Relaxed structures from a DFT study of Ni at the Σ13 (320)[001] symmetric tilt grain boundary in fcc Cu

They can include metastable forms and reference structures, such as a clean host or a free molecule. Learned potentials proposed many of the starting structures, and made any amorphous part.

A periodic cell (Cu149Ni), relaxed in r2SCAN with the first 24 atoms held:
150
Lattice="5.3635 6.4461 0 -5.3635 6.4461 0 0 0 25.2424" pbc="T T T"
Cu -1.787 2.502 0
Cu 1.788 2.502 0
Cu -3.575 6.273 0
Cu 0 6.273 0
Cu 3.576 6.273 0
Cu 0 8.948 0
Cu -1.787 4.928 1.133
Cu 1.788 4.928 1.133
Cu 0 11.374 1.133
Cu 0 1.008 1.271
Cu -1.787 7.453 1.271
Cu 1.788 7.454 1.271
Cu 0 3.432 1.736
Cu -1.787 9.878 1.736
Cu 1.788 9.878 1.736
Cu 0 3.432 23.506
Cu -1.787 9.878 23.506
Cu 1.788 9.878 23.506
Cu 0 1.008 23.971
Cu -1.787 7.453 23.971
Cu 1.788 7.454 23.971
Cu -1.787 4.928 24.109
Cu 1.788 4.928 24.109
Cu 0 11.374 24.109
Cu -3.576 5.953 2.452
Cu 0 5.953 2.451
Cu 3.576 5.953 2.452
Cu -3.576 8.453 2.718
Cu 0 8.452 2.719
Cu 3.576 8.452 2.719
Cu -1.788 4.43 3.441
Cu 1.788 4.43 3.441
Cu 0 10.876 3.441
Cu 0 0.513 3.818
Cu -1.788 6.959 3.817
Cu 1.788 6.958 3.816
Cu -0.001 2.963 4.286
Cu -1.788 9.409 4.285
Cu 1.787 9.41 4.285
Cu -3.575 5.446 4.888
Cu 0 5.445 4.887
Cu 3.576 5.445 4.886
Cu -3.576 7.942 5.263
Cu 0 7.941 5.263
Cu 3.574 7.941 5.263
Cu -1.788 3.954 5.863
Cu 1.788 3.954 5.862
Cu 0.001 10.4 5.863
Cu -1.787 6.442 6.314
Cu 1.788 6.441 6.313
Cu -0.001 12.888 6.314
Cu -0.001 2.484 6.765
Cu -1.788 8.93 6.764
Cu 1.787 8.93 6.766
Cu -3.575 4.946 7.368
Cu 0 4.941 7.365
Cu 3.576 4.941 7.365
Cu -3.577 7.439 7.739
Cu 0 7.438 7.742
Cu 3.574 7.438 7.742
Cu -1.79 3.474 8.342
Cu 1.788 3.475 8.341
Cu 0.002 9.921 8.342
Cu -1.783 5.926 8.814
Cu 1.788 5.926 8.809
Cu -0.005 12.373 8.814
Cu 0 2.007 9.184
Cu -1.788 8.453 9.184
Cu 1.787 8.452 9.192
Cu -3.576 4.426 9.909
Cu -0.002 4.429 9.909
Cu 3.577 4.429 9.908
Cu -3.576 6.924 10.173
Cu 0.01 6.936 10.181
Cu 3.566 6.936 10.181
Cu -1.796 2.989 10.889
Cu 1.788 3.006 10.887
Cu 0.008 9.434 10.889
Cu 1.788 5.436 11.346
Cu -1.786 5.419 11.353
Cu -0.002 11.865 11.353
Cu 0.004 1.504 11.49
Cu -1.792 7.949 11.49
Ni 1.787 7.938 11.49
Cu 0.001 3.927 12.618
Cu -3.576 6.595 12.622
Cu 0.004 6.615 12.617
Cu 3.572 6.615 12.617
Cu 1.787 10.348 12.604
Cu -1.789 10.373 12.618
Cu 1.789 7.958 13.741
Cu 0.002 1.5 13.755
Cu -1.789 7.945 13.755
Cu -1.786 5.422 13.889
Cu 1.788 5.426 13.887
Cu -0.002 11.868 13.889
Cu -1.786 2.999 14.353
Cu 1.788 3 14.351
Cu -0.001 9.445 14.353
Cu -3.576 6.923 15.072
Cu 0.006 6.927 15.067
Cu 3.571 6.927 15.067
Cu -3.576 4.426 15.333
Cu 0.001 4.425 15.332
Cu 3.574 4.425 15.332
Cu 0 2.002 16.06
Cu -1.788 8.448 16.06
Cu 1.788 8.448 16.057
Cu -1.784 5.921 16.432
Cu 1.788 5.919 16.434
Cu -0.003 12.367 16.432
Cu -1.788 3.47 16.901
Cu 1.788 3.47 16.903
Cu 0 9.916 16.901
Cu -3.575 7.434 17.505
Cu 0.001 7.433 17.503
Cu 3.575 7.433 17.503
Cu -3.576 4.939 17.875
Cu -0.001 4.937 17.879
Cu 3.576 4.937 17.879
Cu 0 2.48 18.479
Cu -1.787 8.926 18.479
Cu 1.788 8.927 18.479
Cu -1.788 6.439 18.929
Cu 1.788 6.438 18.93
Cu 0 12.885 18.929
Cu -1.789 3.951 19.38
Cu 1.788 3.95 19.382
Cu 0.001 10.397 19.38
Cu -3.575 7.939 19.982
Cu 0.001 7.939 19.98
Cu 3.576 7.939 19.98
Cu -3.576 5.443 20.355
Cu 0 5.443 20.356
Cu 3.576 5.443 20.356
Cu 0 2.961 20.958
Cu -1.787 9.407 20.958
Cu 1.788 9.407 20.958
Cu 0 0.511 21.426
Cu -1.787 6.957 21.425
Cu 1.788 6.957 21.425
Cu -1.788 4.429 21.801
Cu 1.788 4.429 21.802
Cu 0.001 10.875 21.801
Cu -3.575 8.452 22.525
Cu 0.001 8.451 22.525
Cu 3.576 8.451 22.525
Cu -3.576 5.953 22.79
Cu 0 5.953 22.79
Cu 3.576 5.953 22.79

A periodic cell (Cu149Ni), relaxed in r2SCAN with the first 24 atoms held:
150
Lattice="5.3635 6.4461 0 -5.3635 6.4461 0 0 0 25.2424" pbc="T T T"
Cu -1.787 2.502 0
Cu 1.788 2.502 0
Cu -3.575 6.273 0
Cu 0 6.273 0
Cu 3.576 6.273 0
Cu 0 8.948 0
Cu -1.787 4.928 1.133
Cu 1.788 4.928 1.133
Cu 0 11.374 1.133
Cu 0 1.008 1.271
Cu -1.787 7.453 1.271
Cu 1.788 7.454 1.271
Cu 0 3.432 1.736
Cu -1.787 9.878 1.736
Cu 1.788 9.878 1.736
Cu 0 3.432 23.506
Cu -1.787 9.878 23.506
Cu 1.788 9.878 23.506
Cu 0 1.008 23.971
Cu -1.787 7.453 23.971
Cu 1.788 7.454 23.971
Cu -1.787 4.928 24.109
Cu 1.788 4.928 24.109
Cu 0 11.374 24.109
Cu -3.576 5.952 2.453
Cu 0 5.953 2.452
Cu 3.576 5.953 2.452
Cu -3.576 8.451 2.718
Cu 0 8.452 2.718
Cu 3.575 8.452 2.718
Cu -1.789 4.43 3.442
Cu 1.788 4.429 3.441
Cu 0.001 10.876 3.442
Cu 0 0.512 3.818
Cu -1.788 6.958 3.818
Cu 1.788 6.958 3.817
Cu -0.001 2.962 4.287
Cu -1.788 9.408 4.286
Cu 1.787 9.408 4.288
Cu -3.575 5.445 4.89
Cu 0 5.444 4.888
Cu 3.577 5.444 4.888
Cu -3.576 7.941 5.264
Cu -0.001 7.94 5.264
Cu 3.575 7.94 5.264
Cu -1.789 3.953 5.864
Cu 1.788 3.953 5.863
Cu 0.001 10.399 5.864
Cu -1.788 6.441 6.316
Cu 1.788 6.441 6.315
Cu 0 12.887 6.316
Cu -0.001 2.483 6.766
Cu -1.788 8.93 6.766
Cu 1.788 8.929 6.768
Cu -3.576 4.939 7.374
Cu -0.001 4.94 7.366
Cu 3.577 4.941 7.366
Cu -3.577 7.438 7.741
Cu -0.001 7.438 7.742
Cu 3.576 7.438 7.742
Cu -1.789 3.472 8.349
Cu 1.788 3.475 8.343
Cu 0.001 9.918 8.349
Cu -1.788 5.922 8.813
Cu 1.788 5.925 8.81
Cu 0 12.369 8.813
Cu -0.001 2.007 9.188
Cu -1.787 8.453 9.187
Cu 1.788 8.451 9.187
Cu -3.576 4.42 9.931
Cu -0.002 4.431 9.911
Cu 3.578 4.431 9.911
Cu -3.576 6.924 10.172
Cu 0.001 6.931 10.177
Cu 3.575 6.93 10.177
Cu -1.785 3.007 10.914
Cu 1.788 3.005 10.887
Cu -0.003 9.453 10.916
Cu -1.793 5.42 11.361
Cu 1.788 5.434 11.351
Cu 0.005 11.866 11.362
Cu 0.006 1.502 11.491
Cu -1.794 7.948 11.49
Cu 1.788 7.971 11.495
Cu 0.01 3.931 12.622
Cu -3.575 6.589 12.623
Cu 0.001 6.611 12.622
Cu 3.576 6.611 12.623
Cu -1.798 10.376 12.622
Ni 1.788 10.397 12.621
Cu 0.007 1.5 13.755
Cu -1.793 7.946 13.755
Cu 1.789 7.969 13.751
Cu -1.792 5.419 13.883
Cu 1.788 5.433 13.894
Cu 0.005 11.865 13.883
Cu -1.784 3.006 14.329
Cu -0.001 9.452 14.328
Cu 1.789 3.004 14.356
Cu -3.575 6.922 15.073
Cu 0.002 6.929 15.068
Cu 3.576 6.929 15.068
Cu -3.575 4.418 15.312
Cu -0.002 4.429 15.333
Cu 3.578 4.429 15.332
Cu 0 2.005 16.058
Cu 1.788 8.449 16.058
Cu -1.787 8.451 16.058
Cu -1.787 5.921 16.431
Cu 1.788 5.923 16.435
Cu 0.001 12.367 16.431
Cu -1.789 3.471 16.895
Cu 1.788 3.474 16.901
Cu 0.002 9.917 16.895
Cu -3.575 7.437 17.504
Cu 0 7.437 17.503
Cu 3.577 7.436 17.503
Cu -3.576 4.938 17.869
Cu -0.001 4.939 17.877
Cu 3.577 4.939 17.877
Cu 0 2.483 18.478
Cu -1.787 8.929 18.478
Cu 1.788 8.928 18.476
Cu -1.788 6.44 18.927
Cu 1.788 6.44 18.929
Cu 0.001 12.886 18.927
Cu -1.789 3.952 19.379
Cu 1.788 3.952 19.38
Cu 0.001 10.398 19.379
Cu -3.575 7.94 19.98
Cu 0.001 7.94 19.98
Cu 3.577 7.94 19.98
Cu -3.575 5.445 20.352
Cu 0 5.444 20.355
Cu 3.576 5.444 20.355
Cu 0 2.962 20.957
Cu -1.787 9.408 20.957
Cu 1.789 9.408 20.956
Cu 0 0.512 21.425
Cu -1.788 6.958 21.425
Cu 1.788 6.958 21.425
Cu -1.788 4.43 21.8
Cu 1.788 4.429 21.801
Cu 0.001 10.876 21.8
Cu -3.575 8.451 22.525
Cu 0.001 8.452 22.525
Cu 3.576 8.452 22.525
Cu -3.576 5.952 22.79
Cu 0 5.953 22.79
Cu 3.576 5.953 22.79

A periodic cell (Cu150Ni), relaxed in r2SCAN with the first 24 atoms held:
151
Lattice="5.3635 6.4461 0 -5.3635 6.4461 0 0 0 25.2424" pbc="T T T"
Cu -1.787 2.502 0
Cu 1.788 2.502 0
Cu -3.575 6.273 0
Cu 0 6.273 0
Cu 3.576 6.273 0
Cu 0 8.948 0
Cu -1.787 4.928 1.133
Cu 1.788 4.928 1.133
Cu 0 11.374 1.133
Cu 0 1.008 1.271
Cu -1.787 7.453 1.271
Cu 1.788 7.454 1.271
Cu 0 3.432 1.736
Cu -1.787 9.878 1.736
Cu 1.788 9.878 1.736
Cu 0 3.432 23.506
Cu -1.787 9.878 23.506
Cu 1.788 9.878 23.506
Cu 0 1.008 23.971
Cu -1.787 7.453 23.971
Cu 1.788 7.454 23.971
Cu -1.787 4.928 24.109
Cu 1.788 4.928 24.109
Cu 0 11.374 24.109
Cu -3.578 5.949 2.441
Cu 0.002 5.949 2.441
Cu 3.576 5.952 2.441
Cu -3.573 8.444 2.702
Cu -0.002 8.444 2.703
Cu 3.575 8.445 2.705
Cu -1.788 4.418 3.412
Cu 1.794 4.42 3.424
Cu -0.006 10.866 3.424
Cu 0.001 0.501 3.801
Cu -1.788 6.938 3.801
Cu 1.787 6.947 3.801
Cu 0.008 2.946 4.254
Cu -1.789 9.39 4.263
Cu 1.779 9.392 4.255
Cu -3.582 5.424 4.859
Cu 0.008 5.424 4.859
Cu 3.576 5.436 4.86
Cu -3.566 7.913 5.237
Cu -0.012 7.913 5.237
Cu 3.576 7.925 5.239
Cu -1.787 3.932 5.78
Cu 1.802 3.931 5.826
Cu -0.015 10.377 5.825
Cu -1.788 6.392 6.291
Cu 1.787 6.422 6.285
Cu 0 12.869 6.286
Cu 0.025 2.452 6.708
Cu -1.789 8.891 6.738
Cu 1.761 8.898 6.708
Cu -3.597 4.911 7.321
Cu 0.021 4.91 7.321
Cu 3.576 4.928 7.317
Cu -3.551 7.384 7.712
Cu -0.027 7.384 7.712
Cu 3.574 7.419 7.713
Cu -1.788 3.451 8.137
Cu 1.819 3.438 8.289
Cu -0.032 9.884 8.288
Cu -1.788 5.845 8.813
Cu 1.796 5.898 8.772
Cu -0.009 12.345 8.773
Cu 0.055 1.957 9.108
Cu 1.73 8.402 9.109
Cu -1.788 8.39 9.176
Cu 3.576 4.416 9.836
Cu -3.648 4.396 9.859
Cu 0.071 4.395 9.861
Cu -3.585 6.868 10.168
Cu 0.008 6.867 10.168
Cu 3.575 6.899 10.154
Cu -1.79 2.939 10.392
Cu 1.862 2.962 10.84
Cu -0.074 9.408 10.839
Cu 1.861 5.433 11.332
Cu -0.073 11.879 11.331
Cu -1.789 5.256 11.366
Cu 0.01 1.531 11.46
Cu -1.788 7.826 11.488
Cu 1.776 7.977 11.461
Cu -1.788 2.745 12.623
Cu 0.28 3.96 12.624
Cu -3.6 6.539 12.622
Cu 0.025 6.538 12.622
Ni 3.576 6.65 12.623
Cu -1.787 10.367 12.622
Cu 1.507 10.405 12.621
Cu 0.011 1.531 13.784
Cu -1.787 7.824 13.757
Cu 1.778 7.976 13.785
Cu -1.788 5.255 13.878
Cu 1.862 5.432 13.913
Cu -0.072 11.878 13.913
Cu 1.864 2.961 14.405
Cu -0.074 9.407 14.404
Cu -1.787 2.939 14.854
Cu -3.584 6.866 15.077
Cu 0.01 6.866 15.077
Cu 3.577 6.899 15.091
Cu -3.647 4.395 15.383
Cu 0.073 4.395 15.383
Cu 3.576 4.415 15.408
Cu 0.057 1.956 16.136
Cu -1.787 8.388 16.069
Cu 1.732 8.402 16.136
Cu -1.788 5.843 16.43
Cu 1.798 5.897 16.471
Cu -0.008 12.344 16.472
Cu 1.82 3.437 16.955
Cu -0.031 9.883 16.954
Cu -1.787 3.45 17.108
Cu -3.55 7.383 17.532
Cu -0.025 7.383 17.532
Cu 3.576 7.418 17.532
Cu -3.597 4.909 17.922
Cu 0.021 4.909 17.922
Cu 3.576 4.927 17.926
Cu 0.027 2.451 18.536
Cu -1.787 8.89 18.506
Cu 1.762 8.898 18.536
Cu -1.788 6.391 18.952
Cu 1.788 6.421 18.957
Cu 0.001 12.867 18.958
Cu 1.802 3.93 19.418
Cu -0.014 10.376 19.417
Cu -1.787 3.931 19.464
Cu -3.564 7.912 20.007
Cu -0.01 7.913 20.007
Cu 3.577 7.925 20.006
Cu -3.583 5.423 20.384
Cu 0.007 5.423 20.383
Cu 3.576 5.435 20.383
Cu 0.009 2.945 20.989
Cu -1.788 9.389 20.98
Cu 1.779 9.392 20.989
Cu 0.001 0.501 21.442
Cu -1.788 6.938 21.442
Cu 1.787 6.947 21.441
Cu -1.788 4.418 21.831
Cu 1.794 4.42 21.818
Cu -0.006 10.866 21.819
Cu -3.573 8.444 22.541
Cu -0.002 8.444 22.54
Cu 3.576 8.445 22.539
Cu -3.577 5.949 22.802
Cu 0.002 5.949 22.801
Cu 3.576 5.953 22.802

A periodic cell (Cu150Ni), relaxed in r2SCAN with the first 24 atoms held:
151
Lattice="5.3635 6.4461 0 -5.3635 6.4461 0 0 0 25.2424" pbc="T T T"
Cu -1.787 2.502 0
Cu 1.788 2.502 0
Cu -3.575 6.273 0
Cu 0 6.273 0
Cu 3.576 6.273 0
Cu 0 8.948 0
Cu -1.787 4.928 1.133
Cu 1.788 4.928 1.133
Cu 0 11.374 1.133
Cu 0 1.008 1.271
Cu -1.787 7.453 1.271
Cu 1.788 7.454 1.271
Cu 0 3.432 1.736
Cu -1.787 9.878 1.736
Cu 1.788 9.878 1.736
Cu 0 3.432 23.506
Cu -1.787 9.878 23.506
Cu 1.788 9.878 23.506
Cu 0 1.008 23.971
Cu -1.787 7.453 23.971
Cu 1.788 7.454 23.971
Cu -1.787 4.928 24.109
Cu 1.788 4.928 24.109
Cu 0 11.374 24.109
Cu -0.001 5.948 2.44
Cu 3.576 5.949 2.441
Cu -3.576 5.952 2.44
Cu -3.576 8.445 2.703
Cu 0.003 8.444 2.703
Cu 3.573 8.444 2.703
Cu -1.794 4.42 3.424
Cu 1.788 4.419 3.411
Cu 0.006 10.866 3.424
Cu -0.002 0.501 3.799
Cu -1.786 6.947 3.799
Cu 1.787 6.939 3.802
Cu -0.008 2.946 4.254
Cu -1.781 9.392 4.254
Cu 1.787 9.39 4.263
Cu -3.576 5.436 4.859
Cu -0.006 5.424 4.858
Cu 3.582 5.424 4.859
Cu -3.576 7.924 5.234
Cu 0.009 7.914 5.236
Cu 3.565 7.914 5.236
Cu -1.801 3.931 5.825
Cu 1.788 3.932 5.781
Cu 0.012 10.377 5.825
Cu -1.786 6.422 6.284
Cu 1.787 6.396 6.292
Cu -0.003 12.867 6.283
Cu -0.025 2.452 6.708
Cu -1.765 8.899 6.707
Cu 1.787 8.891 6.736
Cu -3.576 4.927 7.313
Cu -0.017 4.911 7.319
Cu 3.592 4.91 7.32
Cu -3.577 7.42 7.704
Cu 0.02 7.387 7.714
Cu 3.553 7.386 7.714
Cu 1.786 3.449 8.146
Cu -1.818 3.435 8.286
Cu 0.03 9.882 8.286
Cu 1.787 5.843 8.813
Cu -1.796 5.896 8.766
Cu 0.007 12.341 8.766
Cu -0.046 1.96 9.111
Cu -1.745 8.408 9.11
Cu 1.787 8.385 9.173
Cu -3.575 4.417 9.828
Cu -0.062 4.381 9.852
Cu 3.635 4.381 9.854
Cu -3.576 6.907 10.134
Cu -0.013 6.86 10.164
Cu 3.587 6.86 10.164
Ni 1.785 2.921 10.399
Cu -1.869 2.955 10.832
Cu 0.081 9.402 10.832
Cu -1.853 5.426 11.315
Cu 0.065 11.872 11.315
Cu 1.787 5.234 11.357
Cu -0.009 1.542 11.455
Cu 1.787 7.808 11.483
Cu -1.78 7.99 11.453
Cu 1.788 2.781 12.622
Cu -0.294 3.953 12.607
Cu -0.028 6.535 12.618
Cu 3.603 6.535 12.618
Cu -3.575 6.641 12.618
Cu 1.788 10.337 12.616
Cu -1.494 10.4 12.61
Cu -0.013 1.539 13.783
Cu 1.788 7.819 13.752
Cu -1.773 7.986 13.782
Cu 1.787 5.251 13.875
Cu -1.852 5.425 13.917
Cu 0.066 11.872 13.917
Cu -1.867 2.96 14.404
Cu 0.081 9.406 14.405
Cu 1.789 2.931 14.859
Cu -3.574 6.899 15.102
Cu -0.008 6.862 15.074
Cu 3.585 6.863 15.074
Cu -3.575 4.416 15.412
Cu -0.07 4.389 15.384
Cu 3.647 4.39 15.385
Cu -0.058 1.951 16.137
Cu -1.728 8.397 16.136
Cu 1.789 8.385 16.067
Cu 1.788 5.839 16.428
Cu -1.793 5.894 16.475
Cu 0.007 12.341 16.475
Cu -1.82 3.434 16.956
Cu 0.033 9.88 16.956
Cu 1.789 3.446 17.111
Cu -3.575 7.416 17.536
Cu 0.028 7.38 17.532
Cu 3.549 7.38 17.532
Cu -3.576 4.925 17.928
Cu -0.019 4.906 17.923
Cu 3.595 4.907 17.923
Cu -0.025 2.45 18.536
Cu -1.761 8.895 18.536
Cu 1.788 8.888 18.506
Cu -1.785 6.42 18.959
Cu 1.788 6.389 18.953
Cu -0.002 12.866 18.959
Cu -1.802 3.929 19.418
Cu 0.015 10.375 19.418
Cu 1.788 3.93 19.466
Cu -3.575 7.923 20.008
Cu 0.012 7.911 20.007
Cu 3.566 7.912 20.007
Cu -3.576 5.435 20.384
Cu -0.006 5.422 20.385
Cu 3.583 5.422 20.385
Cu -0.008 2.945 20.989
Cu -1.778 9.39 20.989
Cu 1.788 9.389 20.98
Cu -0.001 0.5 21.443
Cu -1.786 6.946 21.443
Cu 1.788 6.937 21.442
Cu -1.794 4.42 21.819
Cu 1.788 4.417 21.832
Cu 0.006 10.866 21.819
Cu -3.575 8.445 22.54
Cu 0.003 8.444 22.541
Cu 3.573 8.444 22.54
Cu -0.001 5.949 22.802
Cu 3.577 5.949 22.801
Cu -3.575 5.952 22.803

A periodic cell (Cu150Ni), relaxed in r2SCAN with the first 24 atoms held:
151
Lattice="5.3635 6.4461 0 -5.3635 6.4461 0 0 0 25.2424" pbc="T T T"
Cu -1.787 2.502 0
Cu 1.788 2.502 0
Cu -3.575 6.273 0
Cu 0 6.273 0
Cu 3.576 6.273 0
Cu 0 8.948 0
Cu -1.787 4.928 1.133
Cu 1.788 4.928 1.133
Cu 0 11.374 1.133
Cu 0 1.008 1.271
Cu -1.787 7.453 1.271
Cu 1.788 7.454 1.271
Cu 0 3.432 1.736
Cu -1.787 9.878 1.736
Cu 1.788 9.878 1.736
Cu 0 3.432 23.506
Cu -1.787 9.878 23.506
Cu 1.788 9.878 23.506
Cu 0 1.008 23.971
Cu -1.787 7.453 23.971
Cu 1.788 7.454 23.971
Cu -1.787 4.928 24.109
Cu 1.788 4.928 24.109
Cu 0 11.374 24.109
Cu -0.002 5.949 2.441
Cu 3.577 5.948 2.441
Cu -3.576 5.952 2.44
Cu -3.576 8.445 2.704
Cu 0.002 8.444 2.702
Cu 3.573 8.445 2.704
Cu -1.794 4.421 3.425
Cu 1.787 4.417 3.411
Cu 0.007 10.866 3.424
Cu -0.002 0.501 3.8
Cu -1.787 6.948 3.8
Cu 1.788 6.938 3.801
Cu -0.01 2.946 4.256
Cu -1.78 9.392 4.254
Cu 1.788 9.39 4.264
Cu -3.576 5.437 4.859
Cu -0.006 5.426 4.859
Cu 3.583 5.424 4.857
Cu -3.578 7.925 5.237
Cu 0.011 7.913 5.237
Cu 3.564 7.912 5.241
Cu -1.803 3.934 5.825
Cu 1.786 3.932 5.778
Cu 0.015 10.377 5.826
Cu -1.787 6.424 6.285
Cu 1.789 6.391 6.293
Cu -0.004 12.867 6.286
Cu -0.029 2.452 6.709
Cu -1.763 8.899 6.705
Cu 1.789 8.891 6.738
Cu -3.578 4.93 7.317
Cu -0.018 4.911 7.321
Cu 3.595 4.906 7.317
Cu -3.58 7.421 7.708
Cu 0.026 7.385 7.711
Cu 3.549 7.378 7.722
Cu 1.784 3.449 8.135
Cu -1.821 3.438 8.285
Cu 0.035 9.881 8.289
Cu 1.797 5.847 8.817
Cu -1.796 5.898 8.767
Cu -0.002 12.346 8.772
Cu -0.069 1.948 9.112
Cu -1.731 8.405 9.105
Cu 1.798 8.379 9.176
Cu -3.576 4.415 9.832
Cu -0.069 4.392 9.854
Cu 3.644 4.403 9.854
Cu -3.578 6.902 10.137
Cu -0.008 6.864 10.162
Ni 3.585 6.866 10.167
Cu 1.786 2.935 10.388
Cu -1.864 2.948 10.825
Cu 0.079 9.404 10.837
Cu -1.853 5.424 11.317
Cu 0.053 11.88 11.309
Cu 1.802 5.263 11.353
Cu -0.022 1.531 11.455
Cu 1.794 7.812 11.48
Cu -1.773 7.981 11.454
Cu 1.788 2.771 12.619
Cu -0.288 3.958 12.615
Cu -0.024 6.534 12.617
Cu 3.605 6.544 12.609
Cu -3.578 6.639 12.618
Cu 1.783 10.346 12.615
Cu -1.495 10.404 12.622
Cu -0.015 1.54 13.785
Cu 1.788 7.821 13.75
Cu -1.77 7.984 13.783
Cu 1.793 5.255 13.873
Cu -1.852 5.427 13.919
Cu 0.063 11.877 13.92
Cu -1.867 2.962 14.405
Cu 0.082 9.407 14.403
Cu 1.791 2.937 14.852
Cu -3.573 6.903 15.103
Cu -0.006 6.863 15.075
Cu 3.584 6.863 15.075
Cu -3.576 4.419 15.409
Cu -0.068 4.392 15.383
Cu 3.648 4.391 15.385
Cu -0.056 1.955 16.137
Cu -1.728 8.401 16.137
Cu 1.789 8.387 16.065
Cu 1.789 5.84 16.43
Cu -1.792 5.896 16.475
Cu 0.007 12.343 16.475
Cu -1.819 3.436 16.955
Cu 0.034 9.882 16.955
Cu 1.788 3.447 17.108
Cu -3.574 7.418 17.536
Cu 0.027 7.382 17.531
Cu 3.55 7.383 17.532
Cu -3.575 4.927 17.928
Cu -0.019 4.907 17.923
Cu 3.596 4.907 17.922
Cu -0.026 2.451 18.537
Cu -1.761 8.896 18.537
Cu 1.789 8.889 18.505
Cu -1.785 6.42 18.959
Cu 1.789 6.39 18.951
Cu -0.002 12.867 18.958
Cu -1.802 3.93 19.418
Cu 0.015 10.375 19.417
Cu 1.789 3.93 19.465
Cu -3.575 7.924 20.007
Cu 0.013 7.912 20.006
Cu 3.565 7.912 20.008
Cu -3.576 5.435 20.384
Cu -0.006 5.423 20.384
Cu 3.583 5.423 20.383
Cu -0.008 2.945 20.989
Cu -1.778 9.391 20.989
Cu 1.788 9.389 20.98
Cu -0.001 0.501 21.443
Cu -1.786 6.947 21.442
Cu 1.788 6.937 21.442
Cu -1.794 4.42 21.818
Cu 1.788 4.417 21.831
Cu 0.006 10.866 21.818
Cu -3.575 8.445 22.539
Cu 0.003 8.444 22.54
Cu 3.573 8.444 22.541
Cu -0.001 5.949 22.802
Cu 3.577 5.948 22.801
Cu -3.575 5.952 22.803

A periodic cell (Cu150), relaxed in r2SCAN with the first 24 atoms held:
150
Lattice="5.3635 6.4461 0 -5.3635 6.4461 0 0 0 25.2424" pbc="T T T"
Cu -1.787 2.502 0
Cu 1.788 2.502 0
Cu -3.575 6.273 0
Cu 0 6.273 0
Cu 3.576 6.273 0
Cu 0 8.948 0
Cu -1.787 4.928 1.133
Cu 1.788 4.928 1.133
Cu 0 11.374 1.133
Cu 0 1.008 1.271
Cu -1.787 7.453 1.271
Cu 1.788 7.454 1.271
Cu 0 3.432 1.736
Cu -1.787 9.878 1.736
Cu 1.788 9.878 1.736
Cu 0 3.432 23.506
Cu -1.787 9.878 23.506
Cu 1.788 9.878 23.506
Cu 0 1.008 23.971
Cu -1.787 7.453 23.971
Cu 1.788 7.454 23.971
Cu -1.787 4.928 24.109
Cu 1.788 4.928 24.109
Cu 0 11.374 24.109
Cu 3.573 5.952 2.446
Cu -3.584 5.956 2.45
Cu -0.008 5.952 2.451
Cu -3.583 8.448 2.717
Cu -0.001 8.446 2.709
Cu 3.569 8.449 2.71
Cu -1.809 4.433 3.436
Cu 1.776 4.426 3.417
Cu -0.005 10.872 3.429
Cu -0.017 0.509 3.821
Cu 1.784 6.945 3.815
Cu -1.802 6.953 3.821
Cu -0.026 2.96 4.267
Cu -1.794 9.397 4.257
Cu 1.777 9.403 4.27
Cu -0.02 5.439 4.881
Cu 3.571 5.433 4.869
Cu -3.607 5.452 4.889
Cu 0.001 7.921 5.244
Cu -3.604 7.933 5.264
Cu 3.547 7.934 5.259
Cu 1.776 3.943 5.785
Cu -1.829 3.966 5.847
Cu -0.011 10.39 5.834
Cu -1.817 6.436 6.32
Cu 1.787 6.397 6.318
Cu 5.314 6.441 6.339
Cu -0.057 2.483 6.727
Cu -1.783 8.906 6.704
Cu 1.761 8.926 6.742
Cu -0.01 4.938 7.35
Cu 3.581 4.92 7.351
Cu -3.646 4.962 7.367
Cu -3.645 7.432 7.748
Cu 0.031 7.395 7.708
Cu 3.496 7.404 7.757
Cu 1.785 3.478 8.142
Cu -1.855 3.468 8.298
Cu -0.027 9.909 8.322
Cu -1.812 5.898 8.782
Cu 1.905 5.847 8.939
Cu -0.154 12.364 8.926
Cu -0.15 1.954 9.109
Cu -1.759 8.361 9.064
Cu 1.735 8.451 9.161
Cu -3.625 4.39 9.849
Cu -0.081 4.374 9.847
Cu -1.681 10.694 10.03
Cu 0.033 6.863 10.126
Cu -3.619 6.836 10.159
Cu 1.71 2.801 10.333
Cu -1.933 2.968 10.882
Cu 2.299 7.275 11.081
Cu -1.803 5.455 11.306
Cu 0.481 9.105 11.346
Cu -0.224 1.292 11.376
Cu -1.74 8.003 11.39
Cu 0.128 11.674 11.414
Cu 1.739 4.972 11.455
Cu 0.084 6.598 12.529
Cu 1.715 2.615 12.554
Cu -0.313 3.912 12.625
Cu -3.556 6.6 12.614
Cu 3.653 6.257 12.672
Cu -1.531 10.265 12.676
Cu 1.996 10.467 12.759
Cu 1.942 7.945 13.402
Cu -0.055 1.465 13.726
Cu -1.726 7.97 13.732
Cu 1.76 5.285 13.911
Cu -1.724 5.487 13.935
Cu 0.119 11.826 13.963
Cu 0.17 9.383 14.328
Cu -1.786 2.983 14.452
Cu 1.804 2.942 14.779
Cu 0.113 6.914 14.991
Cu 3.549 6.87 15.037
Cu -3.543 6.923 15.074
Cu -3.504 4.445 15.412
Cu -0.017 4.418 15.427
Cu -1.697 10.834 15.361
Cu 1.835 8.4 15.955
Cu -0.035 1.958 16.09
Cu -1.69 8.413 16.082
Cu 1.816 5.853 16.444
Cu 0.021 12.361 16.449
Cu -1.731 5.937 16.453
Cu 0.076 9.892 16.906
Cu -1.787 3.451 16.958
Cu 1.816 3.447 17.063
Cu -3.547 7.43 17.507
Cu 0.071 7.402 17.485
Cu 3.567 7.395 17.499
Cu 0.011 4.92 17.93
Cu 3.624 4.91 17.905
Cu -3.546 4.95 17.906
Cu -0.002 2.456 18.51
Cu -1.731 8.903 18.497
Cu 1.811 8.899 18.461
Cu -5.347 6.432 18.938
Cu -1.757 6.434 18.941
Cu 1.812 6.404 18.945
Cu -1.786 3.94 19.409
Cu 1.812 3.934 19.44
Cu 0.04 10.384 19.392
Cu -3.555 7.93 19.986
Cu 0.031 7.92 19.982
Cu 3.58 7.921 19.986
Cu -3.56 5.445 20.37
Cu 0.013 5.43 20.38
Cu 3.601 5.429 20.372
Cu 0.005 2.951 20.973
Cu -1.762 9.395 20.968
Cu 1.799 9.394 20.96
Cu 0.01 0.507 21.43
Cu 1.799 6.944 21.434
Cu -1.774 6.952 21.433
Cu -1.784 4.424 21.813
Cu 1.803 4.42 21.822
Cu 0.018 10.87 21.808
Cu -3.57 8.448 22.528
Cu 0.008 8.447 22.53
Cu 3.578 8.447 22.53
Cu -3.571 5.954 22.797
Cu 0.005 5.95 22.799
Cu 3.584 5.951 22.796
